First-principles data

Within r2SCAN ΔSCF on HSE06 geometries, an O atom (bonded to 1 Al at 1.70 Å and 1 Ga at 1.79 Å with an angle of 121°; 0.4 Å into the GaAs from the interface) in a stack of Al2O3 on gallium-terminated (001) GaAs (remark: atoms' shifts narrowly missed their lab check; one small model of the interface; includes this model's interface dipole) is found to have a core-level O 1s binding-energy shift (relative to the mean line inside the amorphous Al2O3) of -2.56 eV.

An O atom (bonded to 1 In, 2 Ga and 1 Zn at 1.90 to 2.24 Å) in amorphous InGaZnO_x (In/Ga/Zn molar ratio 1/3/2) (melt-quench model no. 2, without defects) was studied in LAK on r2SCAN geometries (remark: such values missed their lab check; a learned potential made the glass; the sign means little, as η is near 1), where its quadrupole coupling C_Q of ¹⁷O equals -2.25 MHz.

H migration by the interstitial mechanism in Pd2Si (space group P-62m) was studied in DFT-r2SCAN (remark: not checked against measurements), where its migration barrier for diffusion in three dimensions (without zero-point energy) equals 0.44 eV and its migration barrier for diffusion in three dimensions (with zero-point energy) equals 0.43 eV.

An O atom (bonded to 3 Ga; 3.00 Å from the defect) at an O vacancy holding one H (charge +1; as H on metal; the missing O was bonded to 3 Ga; nearest metals Ga at 1.8 Å, Ga at 2.0 Å, Ga at 2.9 Å, Ga at 3.0 Å and Ga at 3.4 Å) in amorphous Ga2O3 was studied in LAK on r2SCAN geometries (remark: such values missed their lab check; a learned potential made the glass), where its quadrupole coupling C_Q of ¹⁷O equals 4.01 MHz.

gaseous GaMe2(CH2tBu) (name: dimethyl(neopentyl)gallium) was studied in binary-encounter-Bethe (BEB) theory on Hartree-Fock orbitals with an ωB97M-V threshold (remark: not checked against measurements), where its total electron-impact ionization cross section at 70 eV equals 22.2 Å², its total electron-impact ionization cross section at 100 eV equals 21.7 Å², its total electron-impact ionization cross section at 200 eV equals 17.3 Å², its total electron-impact ionization cross section at 500 eV equals 10.3 Å² and its total electron-impact ionization cross section at 1000 eV equals 6.29 Å².

SiI2CH2CHCH2 adsorbed on the (010) surface of NiSi with mixed Ni/Si termination (lattice parameters b < a < c) was studied in rev-vdW-DF2, where its net Bader charge on the adsorbate equals -1.36 e, its work function change on adsorption (one adsorbate per 1.16 nm²) equals -0.41 eV and its highest harmonic wavenumber of the adsorbate equals 2956 cm-1.

Within scalar-relativistic r2SCAN, a pair of neutral Al and Hf atoms in vacuum (Φ = V/V_C, with V_C the bare-nucleus Coulomb repulsion, lowest electronic state found) (remark: not checked against measurements) is found to have a screening function (0.25 Å apart) of 0.165, a screening function (0.3 Å apart) of 0.125, a screening function (0.35 Å apart) of 0.0971, a screening function (0.4 Å apart) of 0.0770, a screening function (0.45 Å apart) of 0.0618 and a screening function (0.5 Å apart) of 0.0498.

Within r2SCAN+rVV10, an unsupported 8-cation-layer HfO2 (-101) slab cleaved from the monoclinic P21/c phase (1×2 in-plane supercell, unpassivated) (remark: not checked against measurements) is found to have a mean bond length of O bound to 2 cations (at the surface) of 2.01 Å, a mean Bader charge of O bound to 2 cations (at the surface) of -1.27 e, a mean bond length of O bound to 3 cations (at the surface) of 2.10 Å and a mean Bader charge of O bound to 3 cations (at the surface) of -1.31 e.

A phosphorus interstitial in rutile SnO2 (space group P4_2/mnm) was studied in DFT-r2SCAN (remark: this charge state isn't settled), where its Bader charge of the P atom (defect charge +5) equals 3.86 e and its Bader charge of the P atom (defect charge +3) equals 2.84 e.

Within r2SCAN+rVV10, the band of the C-C stretch of CH bonded to two C and Hf (2 modes per cell) at the reacting site after the step Si-H* + HfCp(NMe2)3 → Si-Hf(C5H5)(NMe2)2* + HNMe2 on hydrogen-terminated silicon (100)-(2×1) with one hydrogen atom at each end of every dimer (cell area 1.2 nm²) (remark: the product may have lower forms) is found to have a harmonic wavenumber (intensity-weighted mean) of 1391 cm-1 and a harmonic wavenumber with D in place of H of 1365 cm-1.

Within r2SCAN+rVV10, initially bare a-Al2O3 after replacement of 2.7 O/nm² with F (2 F per O replaced) (1.11 nm² surface cell) (remark: a rebuilt layer, which a real surface needn't reach; one patch of a glass that a learned potential made; the slab may be too thin) is found to have a shift of the vacuum level from the unmodified surface (against the potential deep in the slab) of 1.25 eV.

Within optB88-vdW//r2SCAN+rVV10, the reaction O-[C3H9Si]* + Ta(NtBu)(NMe2)3 → O-Ta(NtBu)(NMe2)2* + [C3H9Si]NMe2 (Ta(NtBu)(NMe2)3 = (tert-butylimido)tris(dimethylamido)tantalum) at a full inhibitor layer of (dimethylamino)trimethylsilane (bound by SiMe3(NMe2) + H* → SiC3H9* + C2H7N; 0.7 per nm²) on methylated amorphous SiO2 with 2.8 Si-CH3/nm² and 1.4 OH/nm² (model of SiOCH) (1.45 nm² supercell) (remark: not checked against measurements; one patch of a glass that a learned potential made; the slab may have a lower form) is found to have a reaction energy (from the separated reactants to the adsorbed products) of -0.69 eV and a reaction energy (from the separated reactants to the separated products) of -0.43 eV.

Within ωB97M-V//ωB97X-D3(BJ), the gas-phase dissociation SiMe3(OH)⁺ → SiMe3⁺ + OH (remark: not checked against measurements) is found to have a dissociation energy at 0 K of 2.35 eV.

Within r2SCAN+rVV10, a shorted capacitor of tetragonal (P4mm) PbTiO3 (001) between RuO2-ended SrRuO3(001) electrodes (9 cation planes thick, ending in PbO, cubic perovskite SrRuO3 strained to fit the film, abrupt single-domain model, at the interface that the polarization points away from) (remark: not checked against measurements) is found to have a distance from the film's outermost cations to the electrode's first plane of 2.18 Å, a buckling of the electrode's first plane of 0.08 Å, a Bader charge of the nearer half of the electrode of -0.52 e/nm², a mean Bader charge of the film's outermost O of -1.15 e and a greatest height of the film's O beyond its outermost cations of 0.14 Å.

antipolar orthorhombic (Pbca) ZrO2 with Ca on 3.12% of the cation sites and compensating vacancies on 1.56% of the O sites (clamped to the polar phase's (111) plane at 0% biaxial strain, in its own lowest orientation, one quasi-random Zr31CaO63 cell) was studied in r2SCAN+rVV10 (remark: not checked against measurements), where its shortest edge of the pseudocubic cell equals 5.049 Å, its middle edge of the pseudocubic cell equals 5.105 Å and its longest edge of the pseudocubic cell equals 5.272 Å.

an Ru atom inserted into amorphous LaAlO3 (charge state q = 0, lowest-energy site per supercell, averaged over supercells) was studied in DFT-r2SCAN (remark: a learned potential made the glass), where its Bader charge of Ru equals 0.21 e and its net spin moment equals 0 μB.

gaseous ZrCl3Br⁺ (doublet, cation of: bromotrichlorozirconium) was studied in ωB97X-D3(BJ), where its largest Cl-Zr-Cl angle equals 116 degrees.

Within DFT-r2SCAN, boron diffusion in bulk face-centered cubic rhodium (remark: this method missed its lab check) is found to have an activation energy including any defect formation of 2.17 eV.

Within ωB97M-V/C-PCM//B3LYP-D4, the silicon nitride wet-etch step in which aqueous HF with HCl breaks the Si-N bond of the model cluster Si(NH2)3-NH2 (reactants plus 3 explicit H2O, preformed etchant complex conc. 1 M, associative mechanism) (remark: this method missed its lab check; the change with temperature is unreliable; ωB97M-V's Si-N barriers are far below those from measured etch rates) is found to have a log10 of the Eyring rate per bond in s⁻¹ (80 °C, 1 mol/L of preassociated etchant) of 7.3.

Within optB88-vdW//rev-vdW-DF2, the step in which adsorbed IrF6 and adsorbed B react to give adsorbed IrF5 and adsorbed BF on Ir(111) (remark: the same calculation in rev-vdW-DF2 missed its lab check; the saddle is only one stage's, and another may be higher; DFT didn't follow the whole path) is found to have an activation barrier from the separately adsorbed reactants of 0.40 eV.

Within DFT-HSE06, copper replacing titanium in anatase TiO2 (charge -2, spin 1/2, about C2v symmetry, nucleus: Ti with 6 O at 1.85 to 2.01 Å, 3.72 Å from the atom with the most spin, mean of 2 alike) (remark: hardly checked against measurements for such a metal) is found to have a principal ⁴⁷Ti hyperfine value (smallest in size) of -0.23 MHz, a principal ⁴⁷Ti hyperfine value (middle in size) of -0.61 MHz, a principal ⁴⁷Ti hyperfine value (largest in size) of -1.29 MHz and a core-polarization part of the isotropic ⁴⁷Ti hyperfine coupling of 0.52 MHz.

(1,3-cyclohexadiene)(p-cymene)ruthenium adsorbed on a-Si3N4 with 4.3 NH2/nm² and 4.3 NH/nm² (1.16 nm² supercell) was studied in optB88-vdW//r2SCAN+rVV10 (remark: not checked against measurements; one patch of a glass that a learned potential made; the slab has a lower form), where its molecular adsorption energy (negative if bound) equals -1.21 eV.

Mo(CH3NCH2)(N(CH3)2)3 adsorbed on Mo(110) precovered with 14.3 Si per nm² (surface cell area 1.75 nm²) was studied in rev-vdW-DF2 (remark: an adsorbed state may be short-lived), where its shortest bond from adsorbate Mo to surface Si equals 2.56 Å, its shortest bond from adsorbate C to surface Si equals 1.95 Å, its shortest bond from adsorbate N to surface Si equals 1.86 Å, its longest Mo-N bond length within the adsorbate equals 2.35 Å and its longest C-N bond length within the adsorbate equals 1.50 Å.

Within ωB97M-V/SMD//B3LYP-D4, the aqueous cleavage of the Si-O bond of Si(OCH3)2(CH2CH2CH3)-OCH3 by acid hydrolysis with H3O⁺ (3 further explicit waters, etchant at 1 mol/L, associative path) (remark: this method missed its lab check; the change with temperature is unreliable; probably too high, as the hydronium must stay beside the bond) is found to have a Gibbs energy barrier at 80 °C (largest rise from the reactants or any minimum reached first) of 94.0 kJ/mol, a log10 of the Eyring rate per bond in s⁻¹ (80 °C, 1 mol/L of etchant) of -1.0, a Gibbs energy barrier at 160 °C (largest rise from the reactants or any minimum reached first) of 109.5 kJ/mol and a log10 of the Eyring rate per bond in s⁻¹ (160 °C, 1 mol/L of etchant) of -0.2.

An O atom (neighbours Ga at 1.90 Å (which has 5 O), Ga at 2.04 Å (5 O), In at 2.12 Å (6 O), In at 2.30 Å (6 O)) in amorphous InGaZnO4 generated with a cooling rate of 270 K/ps (melt-quench model no. 7, without defects) was studied in DFT-r2SCAN (remark: not checked against measurements; a learned potential made the glass), where its initial-state O 1s binding-energy shift (relative to its element's mean in the defect-free film) equals 0.01 eV.

the gas-phase reaction Al(CH3CH(CH3)O)(CH3)2 + SiH(OSiH3)3 → Al(Si(OSiH3)3)(CH3CH(CH3)O)(CH3) + CH4 (second reactant: a molecular model of a hydride; surface modeled: silica) was studied in transition-state theory with Eckart tunneling on PW6B95-D3(BJ)//ωB97X-D3(BJ) (remark: not checked against measurements; another of the model's groups binds in the highest saddle, which may lie too low), where its log10 of the rate constant in cm³ molecule⁻¹ s⁻¹ (100 °C, high-pressure limit) equals -34.8, its log10 of the rate constant in cm³ molecule⁻¹ s⁻¹ (200 °C, high-pressure limit) equals -31.0, its log10 of the rate constant in cm³ molecule⁻¹ s⁻¹ (300 °C, high-pressure limit) equals -28.5 and its log10 of the rate constant in cm³ molecule⁻¹ s⁻¹ (400 °C, high-pressure limit) equals -26.7.

the reaction Pt(MeCp)(CH3)* → Pt(MeCp)* + CH3* on Si-terminated PtSi(011) (axes b < a < c) was studied in harmonic transition-state theory on r2SCAN+rVV10//rev-vdW-DF2 (remark: the same calculation in rev-vdW-DF2 missed its lab check on barriers), where its log10 of the forward rate constant in s⁻¹ (200 °C) equals 11.6, its log10 of the forward rate constant in s⁻¹ (300 °C) equals 11.9, its log10 of the forward rate constant in s⁻¹ (400 °C) equals 12.0 and its log10 of the backward rate constant in s⁻¹ (300 °C, per site at unit coverages) equals -0.9.

The reaction SiH2(g) + H* → SiH3* (insertion in a surface bond) at a surface Si atom on H-covered (0001) surface of 4H-SiC (0.98 nm² surface cell) was studied in rev-vdW-DF2//r2SCAN+rVV10 (remark: not checked against measurements; a structure isn't fully relaxed), where its reaction energy (from the separated reactants to the product) equals -0.86 eV.

One Ne atom in Si4O5N2 in the amorphous state (saddle point at the diffusion bottleneck in one simulation cell, ring of 7 Si + 3 N + 4 O, center 2.17 Å from the nearest unperturbed host atom, closest contact d(Ne–O) = 2.34 Å) was studied in r2SCAN+rVV10 (remark: a learned potential made the glass; the top is approximate, as no saddle converged), where its harmonic wavenumber of the guest with the glass held still (highest mode) equals 330 cm-1 and its harmonic wavenumber of the guest with the glass held still (2nd highest mode) equals 200 cm-1.

the gas-phase dissociative electron attachment e⁻ + WF2Cl2 → WF2Cl⁻ + Cl was studied in r2SCAN-D4//ωB97X-D3(BJ) (remark: not checked against measurements), where its thermochemical threshold energy at 0 K equals 2.68 eV.

Within TASK on r2SCAN geometries, SnO2 (P42/mnm) with S on 2.08% of the O sites (1.1×10²¹ cm⁻³) (periodic array of neutral dopants, at the undoped r2SCAN lattice, site symmetry m, no spin-orbit coupling) (remark: not checked against measurements; another form is close in energy, and other methods may prefer it; the valence band edge is ill-defined) is found to have a shift on doping of the lowest level into which the valence band edge splits of -0.108 eV, a spectral weight of the lowest level into which the valence band edge splits of 75 %, a shift on doping of the second-lowest level into which the valence band edge splits of 0.393 eV and a spectral weight of the second-lowest level into which the valence band edge splits of 18 %.

Within scalar-relativistic r2SCAN, a pair of neutral Mg and Sb atoms in vacuum (most stable electronic state found) is found to have a highest occupied orbital energy (2 Å apart) of -4.58 eV, a highest occupied orbital energy (2.2 Å apart) of -4.32 eV, a highest occupied orbital energy (2.4 Å apart) of -4.12 eV and a highest occupied orbital energy (2.6 Å apart) of -4.14 eV.